Calculated properties

At the vdW-DF3-opt2 level, BiGaO3 [#8] shows a ρ_calc of 8.26 g cm⁻³ and a formation energy ΔEcp relative to the most competing phases of 10 meV per atom. According to DFT (r2SCAN), AlLaPt [#187] has a ρ_calc of 8.53 g cm⁻³ and a DOS at EF of 0.683 per eV per atom. According to DFT (PBE), CrEuO3 [#221] has a ρ_calc of 7.45 g cm⁻³, a formation energy ΔEcp relative to the most competing phases of 27 meV per atom, a cohesion energy of 5.58 eV per atom and a DOS at EF of 1.33 per eV per atom. In experiments on CrEuO3 (perovskite, Pnma), the density is 7.604 g/cm³ (from unit-cell volume). At the DFT (r2SCAN) level, O4SrTl2 [#62] shows a ρ_calc of 9.16 g cm⁻³, a formation energy ΔEcp relative to the most competing phases of -33 meV per atom and a cohesion energy of 3.96 eV per atom. According to r2SCAN+rVV10, Ba2CrCsTe5 [#38] has a ρ_calc of 5.72 g cm⁻³, a cohesion energy of 3.66 eV per atom and a DOS at EF of 0.175 per eV per atom. According to DFT (r2SCAN), BeF6NaY [#174] has a ρ_calc of 3.57 g cm⁻³, a formation energy ΔEcp relative to the most competing phases of 114 meV per atom and a cohesion energy of 5.32 eV per atom. According to DFT (r2SCAN), Br2PbTeTl2 [#139] has a ρ_calc of 6.86 g cm⁻³, a formation energy ΔEcp relative to the most competing phases of 30 meV per atom and a cohesion energy of 2.77 eV per atom. At the DFT (r2SCAN) level, thiospinel FeLu2S4 shows a ρ_calc of 5.63 g cm⁻³, a formation energy ΔEcp relative to the most competing phases of 52 meV per atom and a cohesion energy of 5.36 eV per atom.